Relaxed structures from a DFT study of a free-standing (111) film of 5 cation layers cut from non-polar orthorhombic (Pbcn) HfO2; indexed on a 4.9 × 5.7 × 5.2 Å cell, at -1.5% biaxial strain, bare

They can include metastable forms, forms that only their symmetry keeps from distorting, and reference structures, such as a clean host or a free molecule. Many lattices were held, and may come from another functional. Learned potentials proposed many of the starting structures, and made any amorphous part.

A film (20 Hf and 40 O atoms), relaxed in r2SCAN+rVV10:
60
Lattice="7.0406 0 0 -3.308 6.6303 0 0 0 28.3" pbc="T T F"
O 1.134 1.947 6.978
O 0.234 6.423 6.987
O 5.275 2.61 7.089
O 3.589 5.956 7.479
Hf 1.79 0.292 7.813
Hf 5.153 0.581 7.845
Hf 0.048 3.239 8.07
Hf 3.853 3.852 8.077
O 1.852 4.062 8.538
O -1.369 4.773 8.527
O 3.533 1.807 8.713
O -0.456 1.638 9.112
O 1.455 6.409 9.719
O 1.733 0.357 9.872
O 3.835 4.051 10.114
O 0.055 3.805 10.472
Hf 3.598 1.318 10.709
Hf 1.935 4.666 10.656
Hf -1.551 5.091 10.797
Hf 0.229 1.604 11.041
O 2.077 2.52 11.361
O 5.289 1.884 11.56
O 3.786 6.254 11.597
O -0.121 6.255 11.859
O -1.983 4.302 12.696
O 1.948 4.742 12.731
O 0.242 2.058 13.098
O 3.465 1.763 13.565
Hf 3.731 5.731 13.611
Hf 5.368 2.513 13.668
Hf 1.876 2.984 13.827
Hf 0.382 6.217 13.87
O 5.534 0.377 13.997
O -1.637 6.508 14.374
O 0.277 4.307 14.609
O 3.34 4.189 14.909
O 5.534 2.502 15.714
O 1.516 2.355 15.797
O 3.712 0.155 16.014
Hf 1.68 0.394 16.414
O 3.438 6.447 16.508
Hf 0.103 3.782 16.574
O -1.524 4.915 16.855
Hf 3.585 4.24 17.005
Hf 5.218 1.039 17.085
O 1.601 4.671 17.648
O 3.772 2.401 17.936
O -0.297 2.345 17.958
O 1.89 0.543 18.372
O 3.817 5.04 18.901
O 5.236 0.636 19.256
Hf 3.014 1.303 19.664
Hf 1.892 5.083 19.825
Hf -0.142 1.978 19.903
O 1.696 3.021 19.934
O 0.026 5.892 20.314
Hf -2.069 5.256 20.471
O -1.318 3.339 20.67
O 1.19 0.691 20.812
O 3.168 5.185 21.322

A film (20 Hf and 40 O atoms), relaxed in r2SCAN+rVV10:
60
Lattice="7.0406 0 0 -3.308 6.6303 0 0 0 27.6" pbc="T T F"
O 0.64 2.232 7.002
O 2.88 0.334 7.244
O 4.779 2.851 7.205
O 2.972 6.152 7.474
Hf 0.998 0.535 7.94
Hf 4.587 0.888 7.992
Hf -0.455 3.415 8.186
Hf 3.363 4.125 8.241
O -1.841 5.027 8.595
O 1.366 4.165 8.696
O -0.648 1.629 9.124
O 3.576 2.356 9.288
O 0.95 6.586 9.763
O 1.489 0.62 9.987
O 3.24 4.938 10.171
O -0.497 3.831 10.419
Hf 1.304 4.859 10.762
Hf -1.957 5.293 10.863
Hf 3.264 1.361 11.024
Hf -0.027 1.794 11.125
O 1.799 2.813 11.455
O 5.107 1.654 11.736
O -0.216 6.017 11.889
O 0.414 0.12 12.184
O 4.579 4.255 12.553
O 1.902 5.021 12.827
O -0.132 2.788 13.051
O 3.164 1.603 13.286
Hf 5.005 2.602 13.677
Hf 1.724 3.076 13.725
Hf 3.672 5.716 13.876
Hf 0.391 6.19 13.924
O 5.539 0.559 14.314
O -1.513 6.003 14.549
O 3.493 3.77 14.774
O 0.817 4.537 15.047
O 1.25 2.041 15.417
O 5.612 2.775 15.712
O 3.596 0.508 15.864
O 3.597 5.978 16.145
Hf 1.69 0.367 16.476
Hf 5.44 0.8 16.577
Hf 0.313 3.498 16.737
Hf 4.093 3.932 16.839
O -1.147 4.961 17.181
O 2.157 3.853 17.429
O 0.175 1.541 17.614
O 4.447 2.205 17.837
O 1.82 6.435 18.312
O 2.312 0.532 18.476
O 4.03 4.627 18.904
O 0.197 3.764 19.005
Hf 2.034 4.666 19.36
Hf -1.188 5.376 19.414
Hf 4.118 1.272 19.608
Hf 0.666 1.626 19.661
O 2.425 2.64 20.126
O 5.825 1.827 20.357
O 0.618 5.94 20.396
O -2.284 6.559 20.598

A film (20 Hf and 40 O atoms), relaxed in r2SCAN+rVV10:
60
Lattice="7.0406 0 0 -3.308 6.6303 0 0 0 28.3" pbc="T T F"
O 1.154 1.971 6.981
O 0.253 6.445 6.991
O 5.294 2.633 7.094
O 3.608 5.979 7.481
Hf 1.809 0.316 7.817
Hf 5.172 0.604 7.848
Hf 0.067 3.262 8.075
Hf 3.871 3.875 8.081
O 1.871 4.085 8.542
O -1.35 4.796 8.532
O 3.551 1.829 8.715
O -0.437 1.66 9.115
O 1.473 6.432 9.721
O 1.751 0.379 9.876
O 3.854 4.072 10.118
O 0.074 3.827 10.475
Hf 3.616 1.34 10.712
Hf 1.954 4.69 10.66
Hf -1.533 5.113 10.801
Hf 0.247 1.625 11.044
O 2.095 2.543 11.367
O 5.308 1.906 11.563
O 3.803 6.276 11.6
O -0.101 6.275 11.86
O -1.965 4.324 12.698
O 1.966 4.765 12.735
O 0.26 2.077 13.101
O 3.485 1.782 13.567
Hf 3.75 5.753 13.615
Hf 5.385 2.535 13.672
Hf 1.895 3.003 13.826
Hf 0.403 6.237 13.871
O 5.554 0.399 14.001
O -1.615 6.527 14.374
O 0.296 4.325 14.609
O 3.361 4.206 14.908
O 5.552 2.524 15.717
O 1.537 2.373 15.795
O 3.734 0.172 16.016
Hf 1.702 0.413 16.414
O 3.461 6.464 16.503
Hf 0.127 3.801 16.573
O -1.5 4.935 16.857
Hf 3.611 4.254 17.003
Hf 5.243 1.056 17.083
O 1.627 4.687 17.646
O 3.793 2.416 17.935
O -0.275 2.363 17.956
O 1.902 0.566 18.374
O 3.841 5.056 18.899
O 5.261 0.652 19.253
Hf 3.036 1.319 19.662
Hf 1.916 5.099 19.821
Hf -0.116 1.993 19.9
O 1.721 3.038 19.933
O 0.049 5.908 20.305
Hf -2.045 5.272 20.468
O -1.293 3.355 20.666
O 1.215 0.708 20.813
O 3.192 5.202 21.319
